Calculated properties

Compound & Symmetry & Case & Method & Remark & Result \\
\hline
bare Al(111) surface & - & surface Al atom (bonded to 8 Al, and to Co of the adsorbate; 0.2 Å above the adsorbate-free surface's top heavy atom; one of 2 alike) beside the adsorbed product of the step CCTBA → CO* + C11H10Co2O5* (CCTBA dissociates at its Co-C bond), adsorbate coverage of 0.91 per nm² & r2SCAN ΔSCF on r2SCAN+rVV10 geometries & its lab check passed, but had no case like this; the product may have lower forms & E$_{B}$(Al 2p3/2) (E$_{F}$ = 0, calibrated to one experimental line) 72.83 eV; Al 2p3/2 chemical shift referenced to the substrate's own Al 2p3/2 line 0.18 eV; Al 2p3/2 initial-state shift vs. the substrate line 0.21 eV; final-state contribution to the Al 2p3/2 core-level shift relative to the substrate peak -0.03 eV \\
Ge in place of one Co atom 1.9 Å below the Co/Si-terminated CoSi2(110) surface & - & - & rev-vdW-DF2 & metastable, as a structure with a displaced host atom lies lower & height of the germanium atom over the uppermost atoms of the pristine surface -1.73 Å; off-centre displacement of the germanium atom 0.20 Å; Ge–Si nearest-neighbour distance 2.53 Å; Bader charge on Ge -0.65 e; greatest distance moved by a host atom 0.46 Å \\
monoclinic ZrO$_{2}$ & - & complex formed by a lanthanum-on-zirconium substitution and a niobium-on-zirconium substitution (LaZr–NbZr), charge -1, spin 1/2, about C1 symmetry, nucleus: O with 3 Zr at 2.08 to 2.35 Å, 1 Nb at 2.25 Å and 1 O at 2.39 Å, 2.25 Å from the atom with the most spin & PBEsol on HSE06 geometries & the sign means little, as η is near 1 & ¹⁷O quadrupole coupling constant -1.36 MHz \\
OH-terminated α-cristobalite SiO$_{2}$(101) with 4.9 single Si-OH groups per nm² & - & band of the O-H stretch of weakly hydrogen-bonded OH bonded to Si (the higher in wavenumber of 2 such; 2 modes per cell) at the reacting site before the step O-H* + RuCp2 → O-Ru(C5H5)* + CpH, lateral cell size 1.6 nm² & rev-vdW-DF2 & - & average bond length for the stretching mode 0.976 Å \\
single Ir adatom on graphene under 1.5% of biaxial tension & - & - & r2SCAN+rVV10 & this method missed its lab check on barriers & hopping barrier along the easiest diffusion direction 0.072 eV \\
BeTe & F-43m & sheared along [11-2] on (111), cell otherwise free to relax & DFT-r2SCAN & - & relative volume change at 1.4% shear strain 0.0 %; relative volume change at 3.5% shear strain 0.0 %; relative volume change at 7% shear strain 0.0 %; relative volume change at 10.5% shear strain 0.0 %; relative volume change at 14% shear strain -0.1 %; relative volume change at 17.5% shear strain -0.2 % \\
one Pt adatom on strained Cu(110) (ε$_{xx}$ = ε$_{yy}$ = +3%) & - & - & transition-state theory on RPBE with r2SCAN+rVV10's prefactor & not checked against measurements; the adatom is metastable, as it's lower once it enters or rearranges the surface; the prefactor is assumed, and may be tenfold off & exchange rate per path with a surface atom at 25 °C 2.8e+06 s⁻¹; exchange rate per path with a surface atom at 100 °C 4.1e+07 s⁻¹; exchange rate per path with a surface atom at 250 °C 8.7e+08 s⁻¹; exchange rate per path with a surface atom at 400 °C 4.7e+09 s⁻¹ \\
zinc-blende GaP & - & hafnium-on-gallium substitution (HfGa), spin magnetic moments of 0 and 1 μB in charge states +1 and 0, respectively & HISS & from an extrapolated curve; such barriers missed their lab check, and real ones can be far lower & classical e⁻ capture barrier (CCD curve crossing, q$_{initial}$ = +1) 1.14 eV \\
initially bare rutile GeO2(110), after replacing 5.6 O per nm² by S & - & lateral cell area of 1.07 nm² & r2SCAN+rVV10 & a rebuilt layer, which a real surface needn't reach; sensitive to the slab's thickness & E$_{VBM}$ − E$_{vac}$ for the upper half of the slab -7.02 eV; conduction band minimum of the slab's upper half relative to vacuum -5.05 eV \\
amorphous GaZnO_x (Ga/Zn = 5/1) & - & Ga atom (bonded to 5 O; 3.86 Å from the defect) at an O vacancy (charge 0; the missing O was bonded to 2 Ga and 1 Zn; nearest metals Ga at 1.3 Å, Zn at 1.8 Å, Ga at 2.4 Å, Ga at 2.9 Å and Zn at 3.5 Å) & HSE06 on r2SCAN geometries & such values missed their lab check; a learned potential made the glass & ⁷¹Ga C_Q 10.2 MHz \\
gaseous IrCp(SMe2) & - & name: (cyclopentadienyl)(dimethyl sulfide)iridium & G0W0@ωB97X-D3(BJ)//ωB97X-D3(BJ) & not checked against measurements; a ground state's spin is unsure & BE of occupied level 13 (levels counted from the highest, degeneracies grouped) 14.0 eV; BE of occupied level 14 (levels counted from the highest, degeneracies grouped) 14.4 eV; BE of occupied level 15 (levels counted from the highest, degeneracies grouped) 14.8 eV; BE of occupied level 16 (levels counted from the highest, degeneracies grouped) 15.4 eV; BE of occupied level 17 (levels counted from the highest, degeneracies grouped) 17.4 eV; BE of occupied level 18 (levels counted from the highest, degeneracies grouped) 17.7 eV \\
decomposition of adsorbed CH$_{2}$C into adsorbed CH$_{2}$ and adsorbed C on Al/Cu-terminated θ-CuAl$_{2}$(101) & - & - & rev-vdW-DF2 & this method missed its lab check; the surface itself rearranges & forward barrier E$_{a}$,fwd, referenced to the adsorbed reactant 1.64 eV \\
β-phase Si$_{3}$N$_{4}$ (0001) surface functionalized with NH$_{2}$ at 6.0 groups/nm² and NH at 6.0 groups/nm² & - & etch step (*N)2(*NH)Si(CH3) + HCl(g) → (*N)2(*NH)SiCl + CH4(g) (HCl replacing CH3), periodic slab with a lateral area of 1.50 nm² & HSE06-D3(BJ)//r2SCAN+rVV10 with a ωB97M-V cluster correction & not checked against measurements; a proton is already shared or passed in the adsorbed state & initial-state adsorption energy E$_{ad}$ (negative for binding) -0.93 eV \\
reaction Ru(C6H6)(tmm)* → Ru(CH2C(CH)CH2)(C6H6)* + H* on Ru(0001) precovered with 7.5 CO per nm² & - & 1.59 nm² cell, tmm: trimethylenemethane & harmonic transition-state theory on optB88-vdW//rev-vdW-DF2 & the same calculation in rev-vdW-DF2 missed its lab check on clean surfaces' barriers; any barrier to entering the layer is left out; may be too fast, as any rise to the separated fragments isn't counted & log10(s$_{r}$) at 300 °C, with s$_{r}$ the reactive sticking coefficient without blocking by the layer 0.0 \\
amorphous As2Se3 & - & reaction Se-Se + HF → Se-F + H-Se of one molecule with one Se-Se bond, at one 2.37 Å bond picked as typical, with the attacked Se bonded to 1 Se and 1 As, and the leaving Se to 1 Se and 1 As at an angle of 90° to the bond, before the molecule comes & r2SCAN+rVV10 & a learned potential made the glass & net Bader charge of the selenium atom under attack -0.18 e; net atomic charge of the leaving Se from Bader analysis -0.18 e \\
F-terminated Si(100)-(2×1) (one F per dimer atom) & - & etch step (*Si)2(*SiF)SnF + HF(g) → (*Si)2SnF2 + *SiHF (HF breaking the Sn-Si dimer bond; Sn in place of the reacting Si atom), periodic slab with a lateral area of 1.18 nm² & transition-state theory on HSE06-D3(BJ)//r2SCAN+rVV10 & r2SCAN+rVV10 missed its lab check on barriers & log10 of the rate constant in s⁻¹ for passage from the adsorbed state through the TS at 25 °C -11.2; log10 of the rate constant in s⁻¹ for passage from the adsorbed state through the TS at 250 °C -0.8; log10 of the rate constant in s⁻¹ for passage from the adsorbed state through the TS at 600 °C 4.8 \\
sinoite (Si$_{2}$N$_{2}$O) & - & complex formed by an aluminum-on-silicon substitution and nitrogen on the oxygen site (AlSi–NO), energetically preferred configuration in each charge state & DFT-HSE06 & the pair may not be bound; the supercell may bias an open shell's anisotropy; not checked against measurements & change in defect formation energy at -1.5% volumetric strain under hydrostatic deformation, charge state -1, Fermi level at the VBM 149 meV; change in defect formation energy at +1.5% volumetric strain under hydrostatic deformation, charge state -1, Fermi level at the VBM -149 meV; change in defect formation energy at -2% biaxial strain in the (001) plane for charge state -1, with the Fermi level at the VBM 376 meV; change in defect formation energy at +2% biaxial strain in the (001) plane for charge state -1, with the Fermi level at the VBM -387 meV; change in defect formation energy at -1% strain under uniaxial stress along [100], charge state -1, Fermi level at the VBM 87 meV; change in defect formation energy at +1% strain under uniaxial stress along [100], charge state -1, Fermi level at the VBM -95 meV \\
wurtzite AlN with 12.5% Sr and 12.5% Hf on the cation sublattice & - & zero stress, single Al$_{36}$Sr$_{6}$Hf$_{6}$N$_{48}$ SQS, lowest-energy unconstrained switching path found, 48 f.u. reversed & r2SCAN+rVV10 & not checked against measurements & polarization switching barrier 45.3 meV per formula unit \\
AlClF$_{2}$* dissociation to AlF$_{2}$* + Cl* on the (110) face of Al-terminated D0₂₃ (ZrAl3-type) ZrAl$_{3}$ & - & - & optB88-vdW//rev-vdW-DF2 & the same calculation in rev-vdW-DF2 missed its lab check & forward barrier E$_{a}$,fwd, referenced to the adsorbed reactant 0.31 eV; E$_{a}$,app (from the gas-phase reactant) -2.03 eV \\
amorphous In-Zn oxide (In:Zn = 1:2) & - & In atom (with a share of the trapped electrons; neighbours O at 2.16, 2.17, 2.22 and 2.34 Å; nearest metal Zn at 2.80 Å; 1.85 Å from the defect) at an O vacancy holding one H (charge -1; as H on metal; the missing O was bonded to 2 In and 2 Zn; nearest metals In at 1.9 Å, Zn at 2.1 Å, Zn at 2.1 Å, In at 2.2 Å and Zn at 3.5 Å) & DFT-r2SCAN & a learned potential made the glass; it may ionize in a larger cell; metals trap two of the electrons, and in HSE06 such forms are almost never as stable as charge +1 & defect-induced increase in the s-electron population of the atom's sphere 0.12 \\
SiH$_{3}$Cl* dissociation to SiH$_{2}$Cl* + H* over Si-precovered, Si-terminated NbSi$_{2}$(10-12) (13.7 adatoms/nm²) & - & simulation cell of 1.53 nm² in the surface plane & rev-vdW-DF2 & the layer has a lower arrangement that the search missed & Si-H bond length in the transition state (breaking bond) 1.65 Å; magnitude of the imaginary frequency at the transition state in the rigid-slab approximation 104 cm-1; net Bader charge of the adsorbate at the transition state -0.30 e; E$_{ZPE}$(TS) − E$_{ZPE}$(IS) -0.07 eV \\
N vacancy in the near-interface region of Si$_{3}$N$_{4}$ on polar-face Al$_{0.25}$Ga$_{0.75}$N & - & 5.0 Å into the amorphous Si3N4 from interface 1, the metal face, (0001), of Al0.25Ga0.75N against Si3N4, total charge +1, reaction: among the atoms of the N vacancy + H2, a step that breaks Si-N, Si-N and H-H and forms H-Si, N-Si, Si-H, Si-H and Si-N & HISS & one path at one site in one model; not checked against measurements & reaction energy -3.40 eV \\
gas-phase oxidative addition Ru(acac)2(CO) + N2H4 → Ru(acac)2(NH2)2(CO) & - & acac: acetylacetonate & PW6B95-D3(BJ)//ωB97X-D3(BJ) & the same calculation in ωB97M-V missed its lab check on transition metals' reaction enthalpies; a species has a lower, rearranged form & enthalpy of reaction at 298 K -2.2 kJ/mol \\
2H-AlN & - & nickel-on-aluminum substitution (NiAl), charge -1, spin 1, about Cs symmetry, nucleus: Ni with 4 N at 2.01 to 2.03 Å, part of the defect and with the most spin & DFT-HSE06 & transition-metal guests' couplings missed their lab check; the orbital term is left out, and may be large & ⁶¹Ni anisotropic hyperfine interaction constant b (A$_{∥}$ = a + 2b) 11.9 MHz \\